Crystal	System	Method	Remark	Result
hydroxylated α-quartz SiO₂(0001) (9.7 geminal silanols/nm²)	etch step (*O)SiF3 + HCl(g) + H2O(g) → *OH + H2O(g) + SiClF3(g) (HCl breaking the last Si-O back bond, with H2O as the proton's relay; once the site has reacted with 1 HF), in-plane cell area of 1.44 nm²	RPBE//r2SCAN+rVV10	r2SCAN+rVV10 missed its lab check on barriers	ΔE‡ measured from the separated reactants 1.52 eV; reverse barrier from the adsorbed products 1.95 eV
(2×1) Si(100) with H on every dimer atom, one each	etch step (*Si)SiF3 + HF(g) + H2O(g) → *SiH + H2O(g) + SiF4(g) (HF breaking the last Si-Si back bond, with H2O as the proton's relay; once the site has reacted with 2 HF), cell area 1.18 nm²	transition-state theory on ωB97M-V//r2SCAN+rVV10 with a CCSD(T) cluster correction	r2SCAN+rVV10 missed its lab check on barriers	log10(k/s⁻¹) from the adsorbed state at 25 °C -17.6; log10(k/s⁻¹) from the adsorbed state at 250 °C -5.7; log10(k/s⁻¹) from the adsorbed state at 600 °C 0.5
interstitial H in amorphous InGaZnO₄ (cooling rate of 270 × 10¹² K/s)	Zn–H–Zn bridge in charge state 0, bonds of 1.71 and 1.85 Å, min. H···O separation 2.50 Å	DFT-r2SCAN	a learned potential made the glass	Bader atomic charge of H -0.22 e
OH-terminated amorphous HfO₂ (6.7 OH nm⁻²)	surface Hf atom (bonded to 7 O; 2.5 Å below the adsorbate-free surface's top heavy atom) beside intact adsorbed ZrCp(NMe2)3, at a coverage of 0.84/nm²	PBEsol ΔSCF on r2SCAN+rVV10 geometries	its lab check passed, but had no case like this; one small patch, and a learned potential made the glass; a bond of the surface opens; less sure for a transition metal in a compound	Hf 4f7/2 core-level shift with respect to the substrate line 0.53 eV
bare Ru(0001)	reaction Hf(OtBu)4 → C16H35HfO4* + H* (by C-H scission; Hf(OtBu)4 = tetrakis(tert-butoxo)hafnium) at a full inhibitor layer of 3-hexyne (bound by hexyne → C6H9* + ½ H2; 3.2 per nm²), less one molecule per cell,, 1.57 nm² cell, gas at 10 Pa	transition-state theory on optB88-vdW//r2SCAN+rVV10	not checked against measurements; assumes that the H is carried off; with estimated vibrations	log10(r_net / s⁻¹) per site at 150 °C, competing reactions neglected -10.4; log10(r_net / s⁻¹) per site at 250 °C, competing reactions neglected -9.5; log10(r_net / s⁻¹) per site at 350 °C, competing reactions neglected -8.8